compound, space group, case, method, remark, result
Al1 As1 Na1, C2/m, -, PET-MAD-S 1.6 (machine-learned potential), -, atomic volume 22.1 Å³ per atom
Nb4Ta3Mo2, P-3m1, at 4 GPa, PET-OMat-S (machine-learned potential), -, atomic volume 17.3 Å³ per atom
As1 In1 S1, C2/m, cell parameters taken from InSbS, rev-vdW-DF2, -, G_Hill 8.22 GPa; aggregate Young's modulus Y (VRH) 19.08 GPa; νH 0.161
Al2 Ga5 N7, Imm2, "Imm2 configuration, 48% heteroatomic pairs", HSE06, doubtful: it includes the strain energy of another functional's geometry, relative energy vs. the Imm2 ordering with 29% heteroatomic pairs -1.894 meV per atom
SrCaO2, P-3m1, P-3m1 order with 38% unlike pairs, MACE-MPA-0 (machine-learned potential), -, atomic volume 15.9 Å³ per atom
CdZn5S4Te2, R3, -, PBEsol, doubtful, ε(0) 10.1
AgScS2, P3m1, -, PET-OMat-S (machine-learned potential), -, B0 68 GPa
C2 N2 Te4, P21/c, -, rVV10, -, hole eff. mass (directional harmonic avg.) 0.687 m_e; G_Hill 3.27 GPa; aggregate Young's modulus Y (VRH) 8.94 GPa; νH 0.368
As1 Ba4 Br5, Immm, -, PBEsol, -, a-axis length 4.860 Å; length of lattice vector b 8.747 Å; unit-cell edge length c 18.26 Å; calculated density 4.379 g cm⁻³; average distance from each atom to its closest neighbor 3.212 Å
Cu2 Ir3 Zn3, Immm, -, r2SCAN, -, calculated density 14.15 g cm⁻³; average distance from each atom to its closest neighbor 2.534 Å; a-axis length 3.004 Å; length of lattice vector b 4.199 Å; unit-cell edge length c 16.75 Å; average of the 14 shortest interatomic distances from the Ir site 2.757 Å
As2 Ca4 Cd1 Mg1 P2, Cm, +1% biaxial strain parallel to (001), TASK, -, calculated Eg^dir 2.457 eV
Ba3PbSn2O9, P-3m1, -, r²SCAN+rVV10, -, calculated Eg^dir 0.681 eV